formula & space group & case & theory & remark & result & experiment \\
\hline
SiC & P42/mnm & - & GW (G0W0@HSE06) & - & calculated lowest direct bandgap 4.141 eV & SiC (3C, F-43m): smallest direct gap = 6.0 eV (298 K) \\
ScRhNiCd & F-43m & - & DFT (r2SCAN) & without LO-TO splitting & highest phonon wavenumber at q = 0 (without LO–TO splitting) 225 cm-1 & - \\
CsBeBrCl2 & Cc, #9 & - & DFT (PBEsol) & - & lowest optical-branch frequency at the BZ center (negative for an imaginary mode) 34.03 cm-1; average electronic part of the relative permittivity 2.689; directionally averaged long-wavelength refractive index 1.640 & - \\
Pt3Al & Pm-3m & - & r2SCAN+SOC & - & V/N 14.7 Å3/atom & - \\
CaZnAl & F-43m & - & DFT (PBEsol) & - & near-Fermi-level density of states (DOS, window half-width ≈ 0.2 eV) 0.968 states/eV per atom; average electron speed at the Fermi level 3.215 10⁵ m/s; intraband plasma frequency ω_p (isotropic average) 3.866 eV; ⟨ρλ⟩ (orientational average) 13.65 10⁻¹⁶ Ω m² & - \\
wurtzite CdSe & - & +1% strain applied along the [1-100] axis & evGW@r2SCAN & - & calculated band gap E_g 1.63 eV & unstrained CdSe (hexagonal, P63mc): band gap = 1.7 eV \\
PtSeSO8 & Cm & - & r2SCAN+D3(BJ) & doubtful & lattice parameter b 6.705 Å & - \\
In3AsSb2 & P3m1, #156 & lattice parameters set to In3PSb2 values & PET-MAD-S 1.6 (machine-learned potential) & without LO-TO splitting & highest phonon wavenumber at q = 0 (without LO–TO splitting) 214 cm-1 & - \\
HfSe2 & R-3m, #166 & at 2 gigapascals & rev-vdW-DF2 & - & V/N 24.2 Å3/atom & - \\
Pb2Ge3C & Cm & - & DFT (r2SCAN) & - & near-Fermi-level density of states (DOS, window half-width ≈ 0.2 eV) 0.123 states/eV per atom & - \\
Zn8SnGe3O16 & Cm, #8 & - & r2SCAN+D3(BJ) & doubtful & directionally averaged hole effective mass (harmonic mean) 1.225 m_0 & - \\
Zn6S2Te3Se & P1, #1 & - & DFT (PBEsol) & - & heat of formation -0.56 eV atom⁻¹ & - \\